Computed values

At the HSE06 + Boltzmann transport with a constant mean free path level, half-Heusler MgNiBi (F-43m) (r2SCAN structure) (remark: the same calculation in r2SCAN missed its lab check) shows an ordinary Hall coefficient for ω_cτ ≪ 1 at 295 K (R_H < 0 for electrons) of 2.10 ×10⁻¹⁰ m³/C.
At the r2SCAN+rVV10 level, free-standing monolayer h-BN with a four-atom hole (one N and its three neighbours) whose 6 rim atoms each carry one H, plus one adsorbed K atom (relaxed adsorption geometry) shows a q_Bader(K) of 0.22 e, a site-projected moment of K (Hirshfeld scheme) of 0.68 μB, a net spin moment of 1 μB, a nearest-neighbor K–N distance of 3.21 Å and a nearest-neighbor K–B distance of 3.39 Å.
According to r2SCAN, a N antisite on the Ga site in wurtzite GaN (No. 186) (charge 0, C3v symmetry, atom: the defect's N, with 3 N as neighbours) (remark: the structure may be metastable in r2SCAN; further local modes may be missing; may depend on the cell's size and k-points) has a largest eigenvalue of the on-site force-constant matrix (all other atoms held fixed) of 17.5 eV/Å², an on-site force constant along the intermediate principal axis (all other atoms fixed) of 14.4 eV/Å² and an on-site force constant along the softest direction (all other atoms fixed) of 14.1 eV/Å².
According to HSE06-D3//r2SCAN+rVV10, N₂ adsorbed on a freestanding MoS₂ monolayer with one S vacancy per 16 top-layer S sites (adsorbed without dissociation, 0.72/nm²) (remark: not checked against measurements) has an adsorption energy E_ads (negative = exothermic) of -0.20 eV.
According to r2SCAN+rVV10 with PBEsol's Born charges and ε∞, r-TiO₂ (rutile phase) ((111)-oriented single-domain C2/c film, biaxial misfit strain u_m = +0.5%, parent rutile axes ordered a ≤ b, 0 K, fixed-strain boundary conditions) (remark: this method missed its lab check; its symmetry isn't settled; undoped rutile TiO2 comes out much too soft) has an effective dielectric constant perpendicular to the film plane over a ±1 MV/cm field range of 267, a through-thickness polarization induced by a 1 MV/cm field of 23.54 μC cm⁻² and a stored energy density at an out-of-plane field of 1 MV/cm of 10.02 J/cm³.
According to HSE06, SrAg5 (P6/mmm) (r2SCAN structure) has a G/A (ballistic) across (0001) of 0.759 ×10¹⁵ S/m², a G/A (ballistic) across (101̄0) of 0.534 ×10¹⁵ S/m², a G/A (ballistic) across (112̄0) of 0.546 ×10¹⁵ S/m² and a G/A (ballistic) across (101̄1) of 0.701 ×10¹⁵ S/m².
According to HISS, a vacant S site near the amorphous Al₂O₃/monolayer MoS₂ interface (1.5 Å into the monolayer MoS2 from interface 1, total charge 0, reaction: the S vacancy + H2 → 2 H on its cations) (remark: one path at one site in one model; not checked against measurements) has an initial-state energy, E_IS, with the lone neutral site and H₂ in the gas phase as the energy zero of 0.16 eV and a final-state energy relative to the isolated neutral site and gas-phase H₂ of -0.36 eV.
At the HSE06 on r2SCAN geometries level, an O atom (bonded to 1 In, 1 Ga and 1 Zn; 2.82 Å from the defect) at an O vacancy (charge +2; the missing O was bonded to 2 In and 1 Ga; nearest metals In at 2.3 Å, In at 2.5 Å, Ga at 3.0 Å, In at 3.2 Å and Ga at 3.4 Å) in InGaZnO₄ with an amorphous structure (remark: such values missed their lab check; a learned potential made the glass) shows a nuclear quadrupole coupling constant C_Q of ¹⁷O of 5.51 MHz.